When the reaction Si-O + HCl → Si-Cl + H-O of one molecule with one Si-O bond in phosphosilicate glass (PSG) with P:Si = 1:8 (Si32P4O74 model) (lowest-lying among such bonds considered) is calculated with rev-vdW-DF2 on r2SCAN+rVV10 geometries (remark: barely checked against measurements; the glass is a bond-switching model; probably about 0.2 eV too low, to judge by coupled cluster on molecules), the transition-state energy (relative to the free gas and the empty glass) is 0.62 eV.
We ran harmonic transition-state theory on r2SCAN+rVV10//rev-vdW-DF2 on the reaction Ru(acac)* + H* → Ru* + Hacac* on Ru(0001) (Hacac: acetylacetone (enol), acac: acetylacetonate) (remark: the same calculation in rev-vdW-DF2 missed its lab check on barriers) and found that its log10 of the forward rate constant in s⁻¹ (200 °C, per site at unit coverages) is -4.8, its log10 of the forward rate constant in s⁻¹ (300 °C, per site at unit coverages) is -1.7, its log10 of the forward rate constant in s⁻¹ (400 °C, per site at unit coverages) is 0.6 and its log10 of the backward rate constant in s⁻¹ (300 °C, per site at unit coverages) is 4.1.
We ran rev-vdW-DF2 on an adatom of W on free-standing monolayer WS2 (2H) under 2% biaxial tension (remark: the same atoms are lower as another defect; not checked against measurements) and found that its formation energy when neutral (from bcc W) is 5.73 eV, its formation energy when neutral (W-rich) is 5.73 eV and its formation energy when neutral (S-rich) is 8.18 eV.
We ran B3LYP-D4/C-PCM with 12 explicit outer waters on aqueous [Co(C5H8NO2)(H2O)4]⁺ (octahedral, quartet, ligand bound by 1 amine N and 1 carboxyl O; ligand, in any protonation state: L-prolinate) and found that its mean bond length from Co to the ligand's carboxyl O is 2.076 Å, its mean bond length from Co to the ligand's amine N is 2.139 Å, its mean bond length from Co to water is 2.160 Å, its number of hydrogen bonds donated to the outer waters is 8 and its number of hydrogen bonds accepted from the outer waters is 6.
When hexagonal WSe2 (2H, P63/mmc) with 12.5% Ta occupancy of the W site (2.0×10²¹ Ta atoms/cm³) (layered bulk, neutral dopants in a periodic supercell, undoped r2SCAN+rVV10 lattice parameters, without SOC) is calculated with r2SCAN on r2SCAN+rVV10 geometries (remark: not checked against measurements), the Fermi level below the valence band edge (undoped host with as many holes in rigid bands) is 0.456 eV and the density of states at the Fermi level (undoped host with as many holes in rigid bands) is 1.2e+22 per eV per cm³.
When BaIrIn4 (Pmma) (r2SCAN structure, axes b < c < a) is calculated with HSE06 + Boltzmann transport with a constant relaxation time (remark: the same calculation in r2SCAN missed its lab check on Hall coefficients for a constant mean free path), the ordinary weak-field Hall coefficient at 295 K (negative if electron-like) (field along a) is 8.95 ×10⁻¹⁰ m³/C, the ordinary weak-field Hall coefficient at 295 K (negative if electron-like) (field along b) is 14.6 ×10⁻¹⁰ m³/C, the ordinary weak-field Hall coefficient at 295 K (negative if electron-like) (field along c) is 7.35 ×10⁻¹⁰ m³/C and the ordinary weak-field Hall coefficient at 295 K (negative if electron-like) (averaged over directions) is 10.3 ×10⁻¹⁰ m³/C.
When tetragonal CoIn3 (#136) (DFT-r2SCAN optimised crystal structure) is calculated with LAK + Boltzmann transport with a constant relaxation time (remark: the same calculation in r2SCAN missed its lab check on Hall coefficients for a constant mean free path; the mean Hall coefficient's sign depends on the scattering that is assumed), the ordinary weak-field Hall coefficient at 295 K (negative if electron-like) (field along a) is 0.521 ×10⁻¹⁰ m³/C, the ordinary weak-field Hall coefficient at 295 K (negative if electron-like) (field along c) is -12.3 ×10⁻¹⁰ m³/C and the ordinary weak-field Hall coefficient at 295 K (negative if electron-like) (averaged over directions) is -3.77 ×10⁻¹⁰ m³/C.
When an O vacancy near the interface of SiO2 on the polar faces of GaN (5.9 Å into the amorphous SiO2 from interface 2, the N face, (000-1), of GaN against SiO2, at a site bonded to 2 Si) is calculated with HSE (remark: one site in one model; includes a wider rearrangement of the stack; not converged with the cell's size; this method missed its lab check; includes rebonding), the mass-weighted displacement ΔQ between the charge states (+2/0) is 26.2 amu^½ Å.
When the etch step (*O)3Si(OH) + HCl(g) → (*O)2SiCl(OH) + *OH (HCl breaking the Si-O back bond) on TMS-functionalized amorphous SiO2 with 2.1 O-TMS groups/nm² and 2.1 OH groups/nm² (Si site with initial Si-O bond lengths of 1.61, 1.61, 1.62 and 1.65 Å, cleavage of the 1.65 Å bond, 1.45 nm² surface cell) is calculated with HSE06-D3(BJ)//r2SCAN+rVV10 with a ωB97M-V cluster correction (remark: r2SCAN+rVV10 missed its lab check on barriers; one patch of a glass that a learned potential made; one site of one small amorphous model; the reference surface relaxed to a lower form), the activation barrier (from the adsorbed state) is 2.09 eV, the transition-state energy (relative to the separated reactants) is 1.78 eV, the reverse barrier is 0.28 eV and the overall barrier (largest rise from any state to a later one) is 2.09 eV.
When the Mg_Ti defect in macedonite (lead(II) titanate) (growth conditions chosen to minimise the dopant's formation energy, chemical potentials of -4.88 eV (Mg) and -8.05 eV (Ti) referenced to the elements) is calculated with r2SCAN with HSE06 band edges (remark: not checked against measurements), the formation energy with Fermi level at valence band top (charge -2) is 2.77 eV and the formation energy with Fermi level in mid gap is -0.28 eV.
When amorphous HfO2 bearing 6.7 OH per nm², with adsorbed XeF2 (not dissociated, surface concentration 0.84E14 cm-2) is calculated with r2SCAN+rVV10 (remark: one small patch, and a learned potential made the glass; at best metastable, as a reacted form is lower in r2SCAN+rVV10), the deformation energy of the surface is 0.16 eV, the deformation energy of the adsorbate is 0.02 eV, the interaction energy of the deformed adsorbate and surface is -0.92 eV, the nonlocal dispersion term of the adsorption energy is -0.31 eV, the zero-point energy change on adsorption is 0.02 eV and the highest harmonic wavenumber of the adsorbate is 516 cm-1.
When a missing O atom at the (100) 180° domain wall of ferroelectric orthorhombic Hf0.5Zr0.5O2 (space group Pca2₁) (tetragonal pattern maintained, in-register polar layers, cation planes alternating along the c axis, defect charge 0, position (0.25, 0.75, 0.25) in nonpolar parent coordinates, O site with CN = 3, DW area per defect 51 Å²) is calculated with r2SCAN on r2SCAN+rVV10 geometries (remark: not checked against measurements), the size of its energy difference between the two domains is 0.021 eV.